We ran PBEsol on Mn7Ge [Fm-3m] (remark: doubtful) and found that its net spin moment is 0.9 μ_B/atom.
When tetragonal yttrium niobate [I4_1/a] (-1% (001) biaxial strain) is calculated with HSE06, the calculated band gap Eg is 5.5 eV. Experiment gives unstrained YNbO4 (C2/c) an optical gap of 4.4 eV (luminescence excitation spectrum).
When Sn2HfLa2 [Immm] is calculated with AM05 (remark: doubtful: it includes the strain energy of another functional's geometry), the formation energy per atom is -0.5 eV per atom.
When NiCaO2 [P4/mmm] is calculated with RPA@r²SCAN, the formation energy per atom is -2.0 eV per atom.